Simulation summary

Crystal & Symmetry & Case & Theory & Result \\
\hline
AsNO & #9 & in the unit cell of PNO & HSE06+BSE & binding energy of the lowest direct exciton 0.712 eV; energy of the lowest bright exciton 4.621 eV; refractive index at 589 nm with excitons 2.095 \\
Al5N6Sc & #156 & - & r²SCAN & formation energy -1.62 eV/atom \\